Computed values

Formula, Space group, Case, Theory, Remark, Result
underdense amorphous InGaZnO₄ of density 5.53 g/cm³, -, "O atom (bonded to 2 Ga and 1 Zn; 3.66 Å from the defect) at interstitial H (charge +1; as a hydroxyl; nearest metals Zn at 2.5 Å, In at 2.6 Å, In at 2.6 Å, In at 2.7 Å and Ga at 2.9 Å)", LAK on r2SCAN geometries, such values missed their lab check; a learned potential made the glass, ¹⁷O C_Q 5.43 MHz
"SiMe3(NMe2) adsorbed on fluorinated anatase TiO2(101), with 5.2 terminal F and 5.2 bridging F per nm²", -, associative (non-dissociative) adsorption at 0.86 nm⁻², r2SCAN+rVV10, "the gap nearly closes, so it's sensitive to the cell and method", surface deformation energy 0.20 eV; molecular deformation energy on adsorption 0.12 eV; interaction energy of the deformed adsorbate and surface -1.18 eV; nonlocal dispersion component of E_ads -0.38 eV
clean tungsten (110) surface, -, "ordered monolayer of the thiol C6H5F9S (R-SH → RS* + ½ H2, R = 1H,1H,2H,2H-perfluorohexyl)", rev-vdW-DF2, this kind of calculation missed its lab check, "most favourable monolayer density in terms of energy per molecule (of 2.36, 2.83 and 3.54) 2.36 molecules/nm²"
amorphous Al₂O₃ with 7.2 × 10¹⁴ F atoms/cm², -, "tricarbonyl(trimethylenemethane)ruthenium adsorbed, supercell area 1.11 nm², p_gas = 10 Pa", transition-state theory on ωB97M-V//r2SCAN+rVV10, not checked against measurements; one patch of a glass that a learned potential made; the slab has a lower form, "log10 of the equilibrium fractional coverage by the intact molecule at 250 °C, ignoring reactions -4.6"
F interstitial in amorphous In-Ga-Zn-O (In:Ga:Zn = 2:1:2), -, "fluoride when the charge is -1, F bridging Zn, Zn and In at 1.91, 2.21 and 2.40 Å respectively, Fermi level at the CB minimum, μ_F taken from ½F₂", HSE06, a learned potential made the glass; not checked against measurements; one site in one model, "E_form, charge state -1 -3.09 eV"
monoclinic HfO2, P21/c, "Sr on Hf's site, net spin 2 μB at charge +2 and 1 μB at charge +1, in a metastable form at charge +2", HISS, "the host also self-traps holes; from an extrapolated curve; such barriers missed their lab check, and real ones can be far lower", "classical activation energy for hole capture at charge +1, from the CC diagram 0.07 eV; Eb (Marcus), hole capture, q = +1 0.08 eV"
the gas-phase dissociation SnH2Br⁺ → SnHBr + H⁺, -, -, ωB97M-V//ωB97X-D3(BJ), not checked against measurements, dissociation energy D_0 7.35 eV
the reaction C2H2* → CHC* + H* on Rh(111), -, -, harmonic transition-state theory on rev-vdW-DF2, this method missed its lab check on barriers, "log10 kf(200 °C) in s⁻¹ 4.6; log10 kf(300 °C) in s⁻¹ 6.2; log10 kf(400 °C) in s⁻¹ 7.3; log10 kb (s⁻¹ per site, unit coverages) at 300 °C 7.3; log10 of the reactive sticking coefficient at 300 °C 0.0"
WSi₂ (tungsten disilicide), "I4/mmm, No. 139", "random distribution of Si on the W sublattice, concentration 37% on the tungsten sublattice, 12.2 per 100 sites overall, frozen ions, orientationally averaged", LDA + Kubo-Greenwood on PBEsol geometries, "not checked against measurements; the host has few or slow carriers, so it may be off severalfold; the lattice partly rebuilt itself on relaxing", residual resistivity ρ0 176 μΩ cm; ρ_res/c (c = defect concentration) 14 μΩ cm per % of sites
amorphous phase of In-Ga-Zn-O with 1:1:2 cation stoichiometry, -, "Ga atom (neighbours O at 1.85, 1.85 and 1.86 Å; nearest metal Ga at 3.10 Å; 1.73 Å from the defect) with the most spin in its sphere at an O vacancy (charge +1; the missing O was bonded to 1 In, 1 Ga and 2 Zn; nearest metals Ga at 1.7 Å, Zn at 2.2 Å, In at 2.4 Å, Zn at 2.9 Å and Ga at 3.2 Å)", LAK on r2SCAN geometries, not checked against measurements; a learned potential made the glass; the isotropic part lacks core polarization; this form is never the stable one in HSE06, "a_iso for ⁶⁹Ga 1609 MHz; principal hyperfine parameter Aii(⁶⁹Ga), smallest by absolute value 1537 MHz; intermediate-magnitude principal component of the gallium-69 hyperfine interaction 1538 MHz; largest-magnitude ⁶⁹Ga A-tensor principal component 1751 MHz"
ScHCl₂(a) → ScCl₂(a) + H(a) on Al₃Sc(111)-Al/Sc, -, -, RPBE//rev-vdW-DF2, this method puts whole depositions too far uphill, reaction energy at infinite separation of the adsorbed species -0.15 eV
gaseous ZnFCl, -, name: chlorofluorozinc, binary-encounter-Bethe (BEB) theory on Hartree-Fock orbitals with an ωB97M-V threshold, not checked against measurements, total cross section for ionization by electron impact at 15 eV 0.571 Å²; total cross section for ionization by electron impact at 20 eV 1.92 Å²; total cross section for ionization by electron impact at 30 eV 3.92 Å²; total cross section for ionization by electron impact at 50 eV 5.83 Å²; total cross section for ionization by electron impact at 70 eV 6.43 Å²; total cross section for ionization by electron impact at 100 eV 6.53 Å²
amorphous phase of In-Ga-Zn-O with 3:2:1 cation stoichiometry, -, O atom (of those within 4 Å) whose 1s level changes most at an O vacancy (charge 0), LAK on r2SCAN geometries, such values missed their lab check; a learned potential made the glass; some sites may ionize in a larger cell; some sites aren't minima in HSE06, ¹⁷O C_Q magnitude (mean of 8 sites) 3.85 MHz; min abs(C_Q) of ¹⁷O over 8 sites 2.16 MHz; ¹⁷O C_Q magnitude (max of 8 sites) 5.45 MHz; SD (1σ) of abs(C_Q) for ¹⁷O over 8 sites 1.43 MHz
bare Ti(0001), -, "etch step ClF3(g) → Cl (on 3 Ti) + 3 F (each on 3 Ti) (ClF3 breaking its Cl-F bond), 1.19 nm² cell", rev-vdW-DF2//r2SCAN+rVV10, not checked against measurements; its electronic state is in doubt; r2SCAN+rVV10's magnetism here may be an artefact, ΔE from the separated reactants to the product -17.53 eV
Cu2TiAl, Fm-3m, r2SCAN structure, r2SCAN + Boltzmann transport with a constant relaxation time, this method missed its lab check on Hall coefficients for a constant mean free path, ordinary Hall coefficient R0 in the weak-field limit at 295 K (negative for electron-like carriers) -2.10 ×10⁻¹⁰ m³/C
amorphous phase of In-Ga-Zn-O with 1:1:4 cation stoichiometry, -, "Zn atom (with a share of the trapped electrons; neighbours O at 2.04, 2.07 and 2.11 Å; nearest metal Zn at 2.67 Å; 1.57 Å from the defect) at an O vacancy holding one H (charge -1; as H on metal; the missing O was bonded to 1 Ga and 2 Zn; nearest metals Zn at 1.6 Å, Zn at 1.7 Å, Zn at 2.1 Å, Zn at 2.2 Å and Zn at 3.3 Å)", r2SCAN, "a learned potential made the glass; it may ionize in a larger cell; metals trap two of the electrons, and in HSE06 such forms are almost never as stable as charge +1; includes a lasting rearrangement of the glass", excess s-electron population in the atomic sphere over that of the same atom in the absence of the defect 0.07
otherwise H-passivated Si(001)-2×1 surface, -, "reaction Ge2H6(g) → Ge2H5* + H* (dissociative adsorption) at the two atoms of one dimer (bare Ge and bare Ge), surface supercell of 2.36 nm²", r2SCAN+rVV10, -, "TS distance between the two Ge atoms that become bonded 3.02 Å; R(H-Ge) in the transition-state geometry, new bond 1.66 Å; TS bond length of the Ge–H bond that is cleaved 1.84 Å; lower bound on the TS imaginary frequency 176 cm-1"
"the aqueous conversion of [Ru(H2P2O7)(H2O)5]⁺ (octahedral, doublet, ligand bound by 1 phosphoryl O, protonated at phosphoryl O ×2) to [Ru(H2P2O7)(H2O)4]⁺ (octahedral, doublet, ligand bound by 2 phosphoryl O, protonated at phosphoryl O ×2)", -, "balanced by liquid water; ligand, in any protonation state: pyrophosphate", LC-ωPBE-D3(BJ)/SMD//B3LYP-D4 with no outer waters, not checked against measurements, ΔG°(25 °C) -15.9 kJ/mol
P2O5-SiO2 glass with an atomic ratio Si:P of 8:1 (model composition Si₃₂P₄O₇₄), -, "reaction P-O + NH3 → P-NH2 + H-O of one molecule with one P-O bond, reacted state of one typical bond of 1.57 Å, first shell of 4 O around the attacked P and 1 P + 1 Si around the departing O, whose bond angle is 134°", r2SCAN+rVV10, the glass is a bond-switching model; other bonds change too, distance between the attacked P and the leaving O 2.75 Å; P(attacked)–N(molecule) distance 1.60 Å; distance between the attacking molecule's nitrogen and the transferring hydrogen 3.52 Å; r(leaving O···transferred H) 0.97 Å
a shorted capacitor of polar (Pca21) ZrO2 (111) between Ru(0001) electrodes, -, "6 cation planes thick, hcp Ru strained to fit the film, abrupt single-domain model, polarization counted from cubic fluorite, at the interface that the polarization points toward", r2SCAN+rVV10, not checked against measurements, "interfacial O–Ru contact density (O in the film, Ru in the electrode) 6.6 per nm²; shortest contact distance between film O and electrode Ru atoms 2.03 Å; mean contact distance between the film's oxygen and the electrode's ruthenium atoms 2.08 Å; interfacial Zr–Ru contact density (Zr in the film, Ru in the electrode) 30.6 per nm²; shortest contact distance between film Zr and electrode Ru atoms 2.97 Å; mean contact distance between the film's zirconium and the electrode's ruthenium atoms 3.35 Å"
"AB-type thermal ALD of Mo on the Mo(110) substrate (A = Mo(N(CH₃)₂)4, B = Zn(C₂H₅)₂)", -, "doses: 10 Pa for 2 s then 100 Pa for 10 s, with 5 s purges", a mean-field microkinetic model on RPBE//rev-vdW-DF2 (worse than guessing on published processes), "this model missed its lab check; the model has no sink for the precursor's carbon, so any that stays limits growth; saturation is unsure, as dense layers rebuild the surface; no growth of Mo, with solid C favoured; that may be false, as this functional puts deposition too far uphill", net growth per cycle of molybdenum at a deposition temperature of 100 °C 0.00 atoms/nm²; net growth per cycle of molybdenum at a deposition temperature of 200 °C 0.00 atoms/nm²; net growth per cycle of molybdenum at a deposition temperature of 300 °C 0.00 atoms/nm²; net growth per cycle of molybdenum at a deposition temperature of 400 °C 0.00 atoms/nm²
"SiO₂ (amorphous, Si-CH₃ coverage 4.1 nm⁻²)", -, "C atom (in a molecule with no bond to the surface; bonded to 3 H and N; one of 6 alike) of intact adsorbed HfCp(NMe2)3, coverage 0.69 × 10¹⁴ cm⁻²", r2SCAN ΔSCF on r2SCAN+rVV10 geometries, "not checked against measurements; one small patch, and a learned potential made the glass", "C 1s binding energy shift vs. C bound to 3 H and N in HfCp(NMe2)3 vapor -1.02 eV; ΔBE_initial(C 1s) vs. C bonded to 3 H and N in HfCp(NMe2)3(g) -0.29 eV; C 1s XPS shift, final-state part (ref. C bonded to 3 H and 1 N in HfCp(NMe2)3 gas) -0.73 eV"
H-elimination step SiH₂OCH(CH₂N(CH₃)₂)(CH₃)(ad) → SiHOCH(CH₂N(CH₃)₂)(CH₃)(ad) + H(ad) on Ni(111), -, -, rev-vdW-DF2, -, "Si-H bond length in the transition state (breaking bond) 2.05 Å; magnitude of the imaginary vibrational wavenumber at the saddle point, slab kept rigid 506 cm-1; net atomic Bader charges summed over the adsorbate in the transition state 0.42 e"
"Si(100)-p(2×2) (clean, buckled dimers)", -, "Cl atom (bonded to Si of the surface) of reacted HCl (split into Cl (on Si) and H (on Si)), coverage 0.85 × 10¹⁴ cm⁻²", r2SCAN ΔSCF on r2SCAN+rVV10 geometries, not checked against measurements; other products may be lower, "EB(Cl 2p3/2) − EB(Cl 2p3/2, Cl bonded to H in HCl gas) -3.38 eV; initial-state term of ΔEB(Cl 2p3/2) relative to Cl attached to H in HCl gas -0.17 eV; screening term in ΔEB(Cl 2p3/2) relative to H-bound Cl in HCl(g) -3.21 eV"
Ru(CH₂CHCHCH)(CO)₃(ads) → Ru(CO)₃(ads) + CH₂CHCHCH(ads) on Ru(0001), -, -, r2SCAN+rVV10//rev-vdW-DF2, this method puts whole depositions too far uphill, reaction energy at infinite separation of the adsorbed species -0.13 eV
gas-phase formation of TiHBr₃ and Al(CH₃)₂Br from TiBr₄ and AlH(CH₃)₂ via ligand exchange, -, -, collision-limit rate theory on CCSD(T)//ωB97X-D3(BJ), "not checked against measurements; no saddle was found, and the real rate may be far lower", base-10 logarithm of an upper limit to the limiting high-pressure rate constant k∞ in cm³ molecule⁻¹ s⁻¹ at 100 °C -9.8; base-10 logarithm of an upper limit to the limiting high-pressure rate constant k∞ in cm³ molecule⁻¹ s⁻¹ at 200 °C -9.7; base-10 logarithm of an upper limit to the limiting high-pressure rate constant k∞ in cm³ molecule⁻¹ s⁻¹ at 300 °C -9.6; base-10 logarithm of an upper limit to the limiting high-pressure rate constant k∞ in cm³ molecule⁻¹ s⁻¹ at 400 °C -9.5
TiAl₃ (titanium trialuminide), "I4/mmm, No. 139", "vacancy-mediated Pd diffusion, replacing aluminum, with an aluminum-site vacancy as its partner", r2SCAN, not checked against measurements; activation energies built on it missed their lab check, "in-plane migration barrier, (001) plane 1.46 eV; upper bound on the 3D migration barrier 1.65 eV; maximum saddle-point energy of the dopant-moving jumps, with the lowest dopant–vacancy pair as zero 1.46 eV"
macedonite (PTO), -, "Na interstitial (Naᵢ), μi = μi(pure element) for every species", HSE06, a lower state may be missing; not checked against measurements, formation energy with the Fermi level at midgap 0.61 eV; most stable charge state with the Fermi level at midgap 1 e; formation energy in the +1 charge state with the Fermi level at the valence band maximum -0.96 eV
interstitial molecular O₂ in amorphous gallium zinc oxide (Ga:Zn = 1:2), -, "void-adjacent site where it sits as triplet O₂ in charge state 0, neither O bonded to a metal", DD-PBE0, "a learned potential made the glass; not checked against measurements, and a related check on crystals missed; one site in one model; includes a lasting rearrangement of the glass", effective electron correlation energy (U) -0.13 eV
NiSi, Pnma, "free-standing 0.77 nm diameter [100] nanowire, 20 atoms per repeat, as Ni10Si10", RPBE on rescaled r2SCAN geometries, this method missed its lab check on elements' work functions; partly reconstructed from the ideal cut, Φ 4.42 eV
wurtzite GaN, P63mc, "interstitial Mg, charge +2", HSE06, -, on-site force constant of Mg along the softest direction 12.6 eV/Å²; middle eigenvalue of the on-site force-constant matrix of Mg 18.5 eV/Å²; on-site force constant of Mg along the stiffest direction 18.5 eV/Å²
Si₃₀C₁₀O₅₅H₃₀ model of organosilicate glass (SiCOH) with a methyl-to-silicon ratio of 1:3, -, "one He atom, activated complex at the bottleneck of one simulation box, ring composition Si9O9, nearest atom of the unperturbed glass 2.13 Å from the center, minimum guest–host separation r(He···H) = 2.21 Å", r2SCAN+rVV10, "the glass is a bond-switching model; the top is approximate, as no saddle converged", helium partial charge from Bader analysis -0.02 e; largest single-atom displacement of the glass network 0.15 Å; ΔE_strain of the amorphous host 0.01 eV